With MACE-MPA-0 (machine-learned potential), we obtain for a neutral S-on-Pb antisite defect in PbN2S2 [P212121] (40-atom cell, from the pure elements) (remark: doubtful: it includes the strain energy of another functional's geometry) a formation energy E_f of 1.60 eV.

Calculations on a neutral missing Zn atom in Sr2ZnO3 [Immm] (30-atom cell, from the pure elements) with N12 (remark: doubtful: it includes the strain energy of another functional's geometry) yield a formation energy E_f of 3.50 eV.

With DFT-r2SCAN, we obtain for a neutral missing Mg atom in MgAg2AsS4 [I-4] (32-atom cell, from the pure elements) a formation energy E_f of 2.53 eV.

Calculations on a neutral missing Pt atom (site 4 of 5) in WPt14Pd [P4/mmm] (32-atom cell, from the pure elements) with r²SCAN+SOC yield a formation energy E_f of 1.03 eV.

Calculations on a neutral missing Mn atom in manganese hexafluorotitanate [Fm-3m] (32-atom cell, from the pure elements) with DFT-PBEsol yield a formation energy E_f of 4.48 eV.

With r²SCAN+rVV10, we obtain for a neutral Ta-on-Ag antisite defect (next to 6 Ag, 2 Al and 4 Ti) in Ti2TaAg3Al6 [I4mm] (48-atom cell, from the pure elements) a formation energy E_f of 0.86 eV.

With PET-OMat-S (machine-learned potential), we obtain for a neutral P-on-Al antisite defect (6-fold site) in Ba5Al5P [P-6m2] (44-atom cell, from the pure elements) a formation energy E_f of -0.40 eV.

With DFT (LDA), we obtain for a neutral missing Cd atom (next to 3 Se and 1 Te) in Cd3ZnSe2Te2 [R3m] (32-atom cell, from the pure elements) (remark: doubtful: it includes the strain energy of another functional's geometry) a formation energy E_f of 3.17 eV.

With DFT-r2SCAN, we obtain for a neutral Ag self-interstitial in SrAg2BiF8 [P-1] (36-atom cell, from the pure elements) a formation energy E_f of 0.21 eV.

Calculations on a neutral missing Mg atom (next to 8 Mg) in Mg5Sc3 [I4/mmm] (32-atom cell, Mg-rich) with DFT-PBEsol yield a formation energy E_f of 1.42 eV.

Calculations on a neutral missing Se atom (site 1 of 3) in Cd2Hg2Se3Te [P1] (32-atom cell, from the pure elements) with PET-OMat-S+D3(BJ) (machine-learned potential) yield a formation energy E_f of 1.66 eV.

Calculations on a neutral missing Mo atom in Ti4MoCu3 [P4/mmm] (32-atom cell, from the pure elements) with DFT-PBEsol yield a formation energy E_f of 2.03 eV.

Calculations on a neutral missing Mo atom in NbMoCo4 [R-3m] (36-atom cell, from the pure elements) with DFT-PBEsol yield a formation energy E_f of 2.62 eV.

With DFT-r2SCAN, we obtain for a neutral missing Sr atom in Sr2CuF6 [Cmce] (36-atom cell, from the pure elements) (remark: doubtful: it includes the strain energy of another functional's geometry) a formation energy E_f of 12.54 eV.

Calculations on a neutral missing O atom (next to 1 Mg and 5 Zn) in MgZnO2 [P2/m] (32-atom cell, from the pure elements) with DFT-PBEsol yield a formation energy E_f of 4.49 eV.

With mBEEF, we obtain for a neutral missing Zr atom (13-fold site) in Zr3Te2 [I4/mmm] (25-atom cell, Zr-rich) (remark: doubtful: it includes the strain energy of another functional's geometry) a formation energy E_f of 2.39 eV.

Calculations on a neutral Rh vacancy (site 1 of 2) in BaRh2Si9 [P-1] (48-atom cell, from the pure elements) with DFT-r2SCAN yield a formation energy E_f of 4.50 eV.

Calculations on a neutral Co vacancy in Rb2Co2NiS4 [Fmmm] (36-atom cell, from the pure elements) with r²SCAN+rVV10 yield a formation energy E_f of 1.27 eV.

With SCAN+rVV10, we obtain for a neutral missing Se atom (site 1 of 4) in Cd5HgSe4Te2 [Cm] (36-atom cell, from the pure elements) (remark: doubtful: it includes the strain energy of another functional's geometry) a formation energy E_f of 2.84 eV.

Calculations on a neutral missing Te atom (4-fold site) in Cs2Te3 [Immm] (35-atom cell, Cs-rich) with SevenNet-l3i5 (machine-learned potential) yield a formation energy E_f of -0.61 eV.

Calculations on a neutral La-on-Sr antisite defect in SrLaPSe [R3m] (28-atom cell, from the pure elements) with PBEsol+D3(BJ) (remark: doubtful: it includes the strain energy of another functional's geometry) yield a formation energy E_f of -0.31 eV.

Calculations on a neutral Li-on-Tl antisite defect in Na2LiTlCl6 [R3] (40-atom cell, from the pure elements) with DFT-r2SCAN yield a formation energy E_f of 1.11 eV.

With DFT-PBEsol, we obtain for a neutral In self-interstitial in La6In2C [Fm-3m] (36-atom cell, from the pure elements) (remark: doubtful) a formation energy E_f of 0.90 eV.

Calculations on a neutral P-on-Ga antisite (site 4 of 5) in Ga5Al2P7 [R3m] (42-atom cell, from the pure elements) with r²SCAN+D4 yield a formation energy E_f of 3.19 eV.

With rVV10, we obtain for a neutral missing W atom (site 3 of 3) in NbW3S6Se2 [P3m1] (48-atom cell, from the pure elements) a formation energy E_f of 4.53 eV.

Calculations on a neutral missing Li atom (site 1 of 2) in Li2MgZnN2 [R3m] (24-atom cell, from the pure elements) with DFT-r2SCAN yield a formation energy E_f of 2.06 eV.

With DFT (LDA), we obtain for a neutral missing Ag atom (next to 3 Ag and 3 Te) in Ag8SeTe3 [P1] (24-atom cell, from the pure elements) (remark: doubtful: it includes the strain energy of another functional's geometry) a formation energy E_f of 0.61 eV.

With PET-OMat-S (machine-learned potential), we obtain for a neutral missing Al atom (next to 13 Cu and 1 Ru) in RuCu8Al3 [P3m1] (48-atom cell, from the pure elements) a formation energy E_f of 2.15 eV.

Calculations on the neutral Cu interstitial in RbLuO2 [P63/mmc] (32-atom cell, from the pure elements) with MACE-MPA-0 (machine-learned potential) (remark: doubtful) yield a formation energy E_f of 3.25 eV.

With DFT-HSE06, we obtain for a neutral Cu vacancy (4-fold site) in CaLa2Cu4Si4 [Immm] (33-atom cell, from the pure elements) (remark: doubtful: it includes the strain energy of another functional's geometry) a formation energy E_f of 1.59 eV.

Calculations on a neutral missing Se atom (next to 1 In) in LaInOSe2 [Aem2] (30-atom cell, from the pure elements) with r²SCAN+D4 (remark: doubtful: it includes the strain energy of another functional's geometry) yield a formation energy E_f of 1.83 eV.

Calculations on a neutral Pt-on-Pd antisite (site 3 of 3) in Fe4PtPd3 [Pmma] (32-atom cell, from the pure elements) with PET-OMat-S (machine-learned potential) yield a formation energy E_f of -0.34 eV.